Computed values

* PdRuMoO$_{6}$ (P1, triclinic): r2SCAN calculated density 6.40 g/cm³, formation energy ΔE$_{cp}$ relative to the most competing phases 57 meV per atom, E$_{coh}$ per atom 5.07 eV atom⁻¹, electronic density of states at the Fermi level N(E$_{F}$) 0.21 per eV per atom